Computed values

Cd3Hg3S2Se4 [P3m1]; Stillinger-Weber (force field) (remark: without LO-TO splitting); highest optical phonon frequency at Γ: 359 1/cm
SrMgCu2Si2 [P-3m1]; PBEsol (remark: without LO-TO splitting); highest optical phonon frequency at Γ: 310 1/cm
Sc2Se3 [Immm], -0.5% uniaxial strain along [010]; r²SCAN; lattice parameter along the a axis: 3.833 Å; b: 5.368 Å; cell parameter along the c axis: 11.92 Å; density ρ: 4.426 g cm⁻³; avg. NN distance rNN: 2.693 Å; shortest Sc nearest-neighbour distance: 2.689 Å [observed: unstrained Sc2Se3 (Sc2S3 type, orthorhombic, Fddd): density 4.55 g/cm³ (298 K)]
Ga2BiSb [P-4m2]; TM; volume per atom: 29.6 A^3/atom